crystal & functional & remark & DC dielectric constant \\
\hline
Hf0.79Al0.13Zr0.08O1.2N0.49 glass & r²SCAN & a learned potential made the glass & 22.385 \\